Calculated properties

FeCo<sub>3</sub>Sn<sub>4</sub> (Im-3m, cubic) | OFR2 | net magnetic moment μ: 0.4 Bohr magnetons per atom
FeRhPdZn (F-43m), neutral Rh vacancy, 32-atom cell | DFT-r2SCAN | mean radial shift ⟨Δr⟩ of the defect's first neighbours (negative if inward): -0.054 Å | maximum displacement of a host atom from its unrelaxed position: 0.079 Å